Computed values

Zn4Rh4Ba3 in I-43m, no. 217; r2SCAN; wavelength of the reflectance dip 580 nm; R_min at the reflectivity dip 52 %
NpAgI6 in C2/m, no. 12; HSE06; computed smallest direct gap 0.78 eV
CuCoZr6 in I4/mmm, no. 139; r2SCAN; unsigned quadrupole coupling constant (QCC) of Cu 9.40 MHz; highest pure quadrupole resonance frequency of copper 4.70 MHz
TiInSe2 in R-3m, no. 166; r2SCAN; Js 0.023 T; P(EF) 21 %
Ba2PtAg in P21/m; r2SCAN; K0 34 GPa
Hg2AsP2Cl in C2/c, no. 15; r2SCAN; EFG Vzz (Cl) -3.31 ×10²¹ V/m²; ηQ(Cl) 0.29; unsigned quadrupole coupling constant (QCC) of Cl 6.54 MHz; highest pure quadrupole resonance frequency of chlorine 3.32 MHz
Ru6Ca4O19 in I23, no. 197; r2SCAN; average spin moment ms per Ru site including the moments it induces 2.42 μB
BiSnSb2 in P4/mmm, no. 123; r2SCAN+rVV10; imaginary part of the interband dielectric function at 0.5 eV 174; imaginary part of the interband dielectric function at 0.75 eV 73; imaginary part of the interband dielectric function at 1 eV 54; imaginary part of the interband dielectric function at 1.25 eV 42; imaginary part of the interband dielectric function at 1.5 eV 34; imaginary part of the interband dielectric function at 2 eV 13
cubic AlPrO3; r2SCAN; K0 217 GPa
Al3Ga3Hf2 in Pmmm, no. 47; r2SCAN; density of states at the Fermi energy including spin-orbit interaction 0.41 per eV per atom
NaLuCu2P2 in P-3m1; r2SCAN; ε1 at 633 nm 18; absorptive part ε2 of the complex permittivity for 633 nm light 13
Ag2GaAlTe4 in I-4; HSE06; computed smallest direct gap 1.64 eV; computed band gap with SOC 1.43 eV; computed SOC-corrected minimum direct gap 1.43 eV
Zn3Fe3As4O16 in P21/c, no. 14; r2SCAN+U; modulus of rigidity (G) 30.1 GPa; Young's modulus E 78.1 GPa; negative ratio of transverse to axial strain 0.30; theoretical density 4.68 g/cm3; K 60.6 GPa; AU 0.63
B6N6H10 in C2/c, no. 15; r2SCAN+rVV10; cell volume per atom 9.1 Å^3/atom
FrCmCl4 in P-1, no. 2; r2SCAN+rVV10; cell volume per atom 31.4 Å^3/atom
TlHPO3 in P21/c, no. 14; HSE06; computed E_gap 4.49 eV